Simulation summary

Task: estimate the N12 result for SnTeS₄ (P2/m) (shear strain of +1.5% between the [100] and [010] directions) (remark: doubtful).
Answer: hole mass (harmonic mean over directions) 0.756 m_e

Q: What does MVS give for Ta₂VWN₄ (P3m1)?
A: The density of states within about 0.2 eV of the Fermi level is 0.238 states/eV per atom.

Q: What does WC give for ZrTi₂N (Cmmm)?
A: The calculated band gap is 0.0 eV.

Q: What does WC give for VRhTe (F-43m)?
A: The net magnetic moment is 0.7 μB per atom.

Q: What does PBEsol give for FePt₂Ga (I4/mmm) (+2% strain along [001], no Poisson relaxation)?
A: The mean distance to the nearest neighbour is 2.701 Å, the shortest distance from Pt to its first shell of neighbours is 2.701 Å and the longest distance from Pt to its first shell of neighbours is 2.758 Å.

Q: What does SevenNet-0 (machine-learned potential) give for YZrTiNi₉ (R3m) (-2% biaxial strain parallel to (0001))?
A: The volume is 13 Å³ per atom.

Q: What does PBEsol give for LaNiO₂ (P4/mmm) (uniaxially strained by +2.4% along [001]) (remark: doubtful)?
A: The energy relative to the unstrained cell is 5.001 meV/atom and the uniaxial stress, positive in tension is 5.280 GPa.

Q: What does PBE0 give for BaSn₂Te₃ (P-3m1) (+2.4% strain along [0001], no Poisson relaxation)?
A: The calculated band gap is 1.4 eV.

Task: estimate the PBEsol result for AlPd₆Te (P4/mmm).
Answer: formation energy -0.4 eV per atom

Q: What does AM05 give for TaNi₅ (F-43m) (remark: doubtful: it includes the strain energy of another functional's geometry)?
A: The formation energy is -0.3 eV per atom.

Q: What does r²SCAN+D3(BJ) give for Zr3S3Se2Te (P3m1) (-1.6% biaxial strain in the (0001) plane)?
A: The density of states within about 0.2 eV of the Fermi level is 0.181 states/eV per atom, the energy relative to the unstrained cell is 5.151 meV/atom and the mean in-plane stress, positive in tension is -2.122 GPa.

Task: estimate the PBEsol result for ordered Na₀.₅Li₀.₅VSe₁.₅S₀.₅ (C2/m) (remark: doubtful: the gap is so narrow that the bands may be inverted).
Answer: mean electron effective mass 0.82 electron masses

Task: estimate the PBEsol result for NdIr₂Cd (Pmma) (remark: 4f levels left out).
Answer: calculated band gap 0.0 eV

Task: estimate the r2SCAN result for MgInAlSe₄ (I-4).
Answer: volume 27 Å³ per atom

Q: What does PET-OMat-S (machine-learned potential) give for YScSi (I4/mmm)?
A: The volume is 23 Å³ per atom.

Q: What does PBEsol+D3 give for Al₃As₂Sb (Immm) (remark: doubtful: it includes the strain energy of another functional's geometry)?
A: The formation energy is -0.1 eV per atom.